DFT results

When the HoRbS₂(112̄0) surface [R3̄m] (thickness t = 4.0 Å) is calculated with r²SCAN (remark: not the ground state), the largest spin moment on one atom is 3.959 μB.
When YFePdSi2 [I-4m2] is calculated with PBEsol, the bulk modulus is 154 GPa.